Within HISS, V2NiSi (#123) is found to have a theoretical band gap of 0.00 eV.
Within HSE06, Mo3Ru2Cu3 (#38) (remark: doubtful: it includes the strain energy of another functional's geometry) is found to have a formation energy of 0.35 eV/atom.
Within AM05, KSe8 (#139) is found to have a formation energy of -0.11 eV/atom.
NbPt2 (#139) was studied in PBEsol, where its elastic constant C13 equals 177.2 GPa, its elastic constant C33 equals 489.1 GPa, its elastic constant C44 equals 97.62 GPa, its Drude plasma energy (mean over directions) equals 4.612 eV, its Drude plasma energy (in the basal plane) equals 4.558 eV and its Drude plasma energy (along c) equals 4.717 eV.
NaCaCoH6 (#216) was studied in M11-L, where its theoretical band gap equals 3.90 eV.
Cs2RuBr6 (Fm-3m) was studied in vdW-DF2, where its volume equals 36.2 Å³/atom.
Be2SnGeP4 (#82) ((001)-plane biaxial strain: -1.5%) was studied in r2SCAN, where its lowest optical phonon at the zone centre (negative if imaginary) equals 120.5 cm⁻¹.
TiTaCo2Ge2 (#99) was studied in PBEsol, where its lowest optical phonon at the zone centre (negative if imaginary) equals 115.8 cm⁻¹.
LiHfPtTl (#216) was studied in LDA, where its mean electron effective mass equals 1.28 m_e.
Ba2MgTe2F2 (#115) was studied in PBE0, where its theoretical smallest direct gap equals 3.856 eV, its shear modulus (Hill average) equals 21.19 GPa, its Young's modulus (Hill average) equals 54.19 GPa, its elastic constant C11 equals 79.51 GPa, its elastic constant C12 equals 18.46 GPa and its elastic constant C13 equals 30.47 GPa.
AuGaTe2 (#1) ((001)-plane biaxial strain: +0.5%) was studied in rVV10 (remark: doubtful: the gap is so narrow that the bands may be crossed or inverted), where its theoretical band gap equals 0.08 eV.
Within PET-OMAD-S (machine-learned potential), SrMgNI (#186) is found to have a formation energy of -0.99 eV/atom.
Within PBEsol, InGa5As6 (#156) (at the lattice parameters of InGa5P6) is found to have a lowest optical phonon at the zone centre (negative if imaginary) of 20.46 cm⁻¹.
Mg3Zn3S2Te2Se2 (Cm) was studied in HSE06, where its energy of mixing from Mg3Zn3S2Te4 and Mg3Zn3S2Se4 in the Cm structure equals 25.20 meV/atom.
TiNi2Pt2 (#12) was studied in r2SCAN, where its density equals 13.80 g/cm³, its mean distance to the nearest neighbour equals 2.599 Å, its lattice constant a equals 8.403 Å, its lattice constant b equals 3.777 Å, its lattice constant c equals 5.947 Å and its β of the conventional cell equals 134.9 °.
Hg3PClI2 (#6) was studied in PBEsol, where its theoretical smallest direct gap equals 0.777 eV.